First-principles data

In2AlP3 [P3m1] by DFT-PBEsol => theoretical density 4.090 g cm⁻³, mean nearest-neighbour (NN) spacing 2.450 Å, a-axis lattice constant 4.058 Å, c lattice constant 9.949 Å, avg. 1NN shell distance (P site) 2.479 Å
ordered Rh2P0.5As0.5 [R-3m] by DFT-PBEsol => theoretical density 9.882 g cm⁻³, mean nearest-neighbour (NN) spacing 2.382 Å, a-axis lattice constant 3.945 Å, c lattice constant 19.35 Å, average nearest-neighbor distance at the 8-coordinate P site 2.387 Å
molybdenum nitride Mo4N3 [I4/mmm] by DFT-PBEsol => theoretical density 9.386 g cm⁻³, mean nearest-neighbour (NN) spacing 2.109 Å, a-axis lattice constant 4.234 Å, c lattice constant 8.406 Å, avg. 1NN shell distance (Mo site) 2.125 Å
ordered Sc0.5In0.5N [Cm] by DFT-PBE => theoretical density 5.103 g cm⁻³, mean nearest-neighbour (NN) spacing 2.129 Å, a-axis lattice constant 12.64 Å, b-axis lattice constant 3.573 Å, c lattice constant 6.158 Å, lattice angle β of the conventional cell 118.5 degrees
Mg5Ge3H [I4/mcm] by DFT-PBE => theoretical density 3.504 g cm⁻³, mean nearest-neighbour (NN) spacing 2.345 Å, a-axis lattice constant 6.930 Å, c lattice constant 13.44 Å, avg. 1NN shell distance (Mg site) 2.399 Å
B2NAs [C2/m] by r2SCAN+rVV10 (remark: doubtful: the cells may differ in a second way, such as a distortion that only some of them made, so their differences needn't come from the stated change) => theoretical density 4.250 g cm⁻³, mean nearest-neighbour (NN) spacing 1.629 Å, average nearest-neighbor distance at the 3-coordinate As site 2.116 Å
HfLu [P-6m2] by DFT-PBE => theoretical density 11.67 g cm⁻³, mean nearest-neighbour (NN) spacing 3.248 Å, a-axis lattice constant 3.331 Å, c lattice constant 5.234 Å, average nearest-neighbor distance at the 12-coordinate Lu site 3.290 Å
hafnium vanadium oxide HfVO4 [P4/mmm] by DFT-PBEsol => theoretical density 8.419 g cm⁻³, mean nearest-neighbour (NN) spacing 2.090 Å, a-axis lattice constant 3.453 Å, c lattice constant 4.854 Å, average nearest-neighbor distance at the 8-coordinate V site 2.080 Å
Sn2Sb2O5 [P-3m1] by rVV10 => theoretical density 6.249 g cm⁻³, mean nearest-neighbour (NN) spacing 2.397 Å, a-axis lattice constant 3.596 Å, c lattice constant 13.31 Å, average nearest-neighbor distance at the 6-coordinate Sn site 2.542 Å
barium strontium cadmium oxide BaSrCdO3 [Imm2] by DFT-PBEsol => theoretical density 6.107 g cm⁻³, mean nearest-neighbour (NN) spacing 2.299 Å, a-axis lattice constant 3.578 Å, b-axis lattice constant 4.309 Å, c lattice constant 13.60 Å, average nearest-neighbor distance at the 4-coordinate Cd site 2.195 Å
Rb2LuAgI6 [Fm-3m] by DFT-PBEsol => theoretical density 4.983 g cm⁻³, mean nearest-neighbour (NN) spacing 3.174 Å, a-axis lattice constant 11.74 Å, average nearest-neighbor distance at the 12-coordinate Rb site 4.152 Å
PtAg4 [Im-3m] by DFT-r2SCAN => theoretical density 9.376 g cm⁻³, mean nearest-neighbour (NN) spacing 2.622 Å, a-axis lattice constant 6.054 Å, average nearest-neighbor distance at the 2-coordinate Ag site 2.622 Å
TiSiC2 [R3m] by DFT-PBE => theoretical density 3.506 g cm⁻³, mean nearest-neighbour (NN) spacing 1.939 Å, a-axis lattice constant 3.192 Å, c lattice constant 16.11 Å, average nearest-neighbor distance at the 4-coordinate Ti site 2.026 Å
Cu2Se [R-3m] by DFT-PBEsol => theoretical density 5.718 g cm⁻³, mean nearest-neighbour (NN) spacing 2.308 Å, a-axis lattice constant 7.156 Å, c lattice constant 8.097 Å, average nearest-neighbor distance at the 4-coordinate Se site 2.313 Å; vs lab value: a = 4.123, c = 20.449 Å (α, hexagonal axes, structure disputed); Cu2Se (α, Fm-3m): density 7.1 g/cm³
Hg4SSe2Te [P3m1] by DFT-PBE => theoretical density 7.417 g cm⁻³, mean nearest-neighbour (NN) spacing 2.694 Å, a-axis lattice constant 4.454 Å, c lattice constant 14.59 Å, average nearest-neighbor distance at the 4-coordinate Hg site 2.733 Å
ordered CdBr1.5I0.5 [P-6m2] by DFT (LDA) => theoretical density 4.792 g cm⁻³, mean nearest-neighbour (NN) spacing 2.679 Å, a-axis lattice constant 4.673 Å, c lattice constant 10.84 Å, average nearest-neighbor distance at the 5-coordinate Cd site 2.704 Å
Co3RuSiGe [Pm] by DFT-PBE => theoretical density 8.851 g cm⁻³, mean nearest-neighbour (NN) spacing 2.359 Å, a-axis lattice constant 5.069 Å, b-axis lattice constant 3.826 Å, c lattice constant 7.324 Å, lattice angle β of the conventional cell 90.03 degrees
lanthanum vanadium nitride LaVN2 [P4/mmm] by DFT-PBEsol (remark: not the ground state) => theoretical density 6.513 g cm⁻³, mean nearest-neighbour (NN) spacing 2.336 Å, a-axis lattice constant 3.448 Å, c lattice constant 4.671 Å, average nearest-neighbor distance at the 6-coordinate V site 2.404 Å
Hf3GeO8 [C2/m] by DFT-PBEsol => theoretical density 8.799 g cm⁻³, mean nearest-neighbour (NN) spacing 1.973 Å, a-axis lattice constant 9.362 Å, b-axis lattice constant 6.274 Å, c lattice constant 4.730 Å, lattice angle β of the conventional cell 90.21 degrees
ScGa2AlN4 [Cm] by DFT-PBE => theoretical density 4.553 g cm⁻³, mean nearest-neighbour (NN) spacing 1.952 Å, a-axis lattice constant 11.90 Å, b-axis lattice constant 3.273 Å, c lattice constant 5.666 Å, lattice angle β of the conventional cell 117.9 degrees
half-Heusler YPdSb [F-43m] by DFT-r2SCAN => theoretical density 7.402 g cm⁻³, mean nearest-neighbour (NN) spacing 2.848 Å, a-axis lattice constant 6.577 Å, average nearest-neighbor distance at the 8-coordinate Pd site 2.848 Å; vs lab value: a = 6.497 Å (MgAgAs type (half-Heusler))
barium strontium titanium oxide BaSrTi2O6 [Amm2] by DFT-PBEsol => theoretical density 5.659 g cm⁻³, mean nearest-neighbour (NN) spacing 2.061 Å, a-axis lattice constant 7.837 Å, b-axis lattice constant 5.579 Å, c lattice constant 5.592 Å, average nearest-neighbor distance at the 6-coordinate Ti site 1.972 Å
lithium copper hydride LiCuH2 [I-42d] by DFT-PBE => theoretical density 3.521 g cm⁻³, mean nearest-neighbour (NN) spacing 1.728 Å, a-axis lattice constant 4.265 Å, c lattice constant 7.518 Å, minimum nearest-neighbour distance for Cu 1.674 Å
tetragonal rutile VO2, ferromagnetic (110) planes stacked antiferromagnetically by DFT-PBE => theoretical density 4.605 g cm⁻³, mean nearest-neighbour (NN) spacing 1.919 Å; vs lab value: VO2 (rutile, P42/mnm): density 4.67 g/cm³
Zr4Ni4GeSi3 [Pm] by DFT-PBEsol => theoretical density 7.088 g cm⁻³, mean nearest-neighbour (NN) spacing 2.470 Å, a-axis lattice constant 6.448 Å, b-axis lattice constant 3.796 Å, c lattice constant 7.242 Å, lattice angle β of the conventional cell 90.21 degrees
intermetallic PdMn2 [P-3m1] by DFT-PBE (remark: not the ground state) => theoretical density 8.116 g cm⁻³, mean nearest-neighbour (NN) spacing 2.690 Å, a-axis lattice constant 2.803 Å, c lattice constant 6.503 Å, average nearest-neighbor distance at the 12-coordinate Mn site 2.750 Å
palladium silicide PdSi [P213] by DFT-PBE => theoretical density 7.679 g cm⁻³, mean nearest-neighbour (NN) spacing 2.580 Å, a-axis lattice constant 4.882 Å, average nearest-neighbor distance at the 13-coordinate Pd site 2.804 Å; vs lab value: PdSi (MnP type, Pnma): density 7.693 g/cm³ (X-ray density)
Ca2HgB2O6 [R-3m] by DFT-r2SCAN => theoretical density 4.852 g cm⁻³, mean nearest-neighbour (NN) spacing 1.666 Å, a-axis lattice constant 5.111 Å, c lattice constant 18.08 Å, average nearest-neighbor distance at the 12-coordinate Ca site 2.691 Å
GeSc4Te7 [P-3m1] by rev-vdW-DF2 => theoretical density 5.435 g cm⁻³, mean nearest-neighbour (NN) spacing 2.888 Å, a-axis lattice constant 4.129 Å, average nearest-neighbor distance at the 6-coordinate Sc site 2.942 Å
HfF2Br2 [Cmmm] by PBE+D3(BJ) => theoretical density 4.353 g cm⁻³, mean nearest-neighbour (NN) spacing 2.251 Å, a-axis lattice constant 4.156 Å, b-axis lattice constant 16.63 Å, c lattice constant 4.153 Å, average nearest-neighbor distance at the 4-coordinate Hf site 2.077 Å
lithium copper cobalt oxide Li4CuCoO4 [P2/m] by DFT-PBE => theoretical density 3.724 g cm⁻³, mean nearest-neighbour (NN) spacing 1.943 Å, a-axis lattice constant 5.285 Å, b-axis lattice constant 2.812 Å, c lattice constant 6.674 Å, lattice angle β of the conventional cell 105.6 degrees
RuNbSe4 [P-6m2] by rev-vdW-DF2 => theoretical density 6.753 g cm⁻³, mean nearest-neighbour (NN) spacing 2.553 Å, a-axis lattice constant 3.443 Å, c lattice constant 12.22 Å, average nearest-neighbor distance at the 6-coordinate Ru site 2.502 Å